{"compound": "MnFe2F8", "space_group": "I-42m", "method": "HSE", "remark": "not the ground state", "computed VBM–CBM gap [eV]": 3.13}
{"compound": "N2S3Cl2 (chlorothiodithiazyl chloride)", "space_group": "P2_1", "method": "HSE03", "computed VBM–CBM gap [eV]": 2.54}
{"compound": "YAgAl", "space_group": "P-6m2", "system": "(11-20) slab, 6.9 Å thick", "method": "r²SCAN+D3(BJ)-ATM", "computed VBM–CBM gap [eV]": 0.00}
{"compound": "Li2SrAsH", "space_group": "Cmcm", "system": "(100) slab, 6.3 Å thick", "method": "r²SCAN+SOC", "computed VBM–CBM gap [eV]": 1.71}
{"compound": "Au3Ag", "space_group": "I4/mmm", "method": "HSE", "computed VBM–CBM gap [eV]": 0.00}
{"compound": "YPb3", "space_group": "Pm-3m", "method": "HSE", "computed VBM–CBM gap [eV]": 0.00, "experiment": "band gap = 0 eV (L1_2, a metal, no gap)"}
{"compound": "Co2AgAl3", "space_group": "P4/mmm", "system": "(110) slab, 8.0 Å thick", "method": "HSE", "computed VBM–CBM gap [eV]": 0.00}
{"compound": "Mg3IrAu2", "space_group": "P4/mmm", "system": "(110) slab, 6.6 Å thick", "method": "MS0", "computed VBM–CBM gap [eV]": 0.00}
{"compound": "PtB (platinum monoboride)", "space_group": "I4/mmm", "system": "(100) slab, 5.7 Å thick", "method": "HISS+SOC", "computed VBM–CBM gap [eV]": 0.00}
{"compound": "WNi2Co", "space_group": "Ama2", "method": "HSE", "computed VBM–CBM gap [eV]": 0.00}
{"compound": "LaZnAl", "space_group": "C2/m", "system": "(110) surface, 15.8 Å film", "method": "HSE", "computed VBM–CBM gap [eV]": 0.00}
{"compound": "RuZn2Si", "space_group": "P6_3/mmc", "system": "(10-10) slab, 3.4 Å thick", "method": "BEEF-vdW", "computed VBM–CBM gap [eV]": 0.00}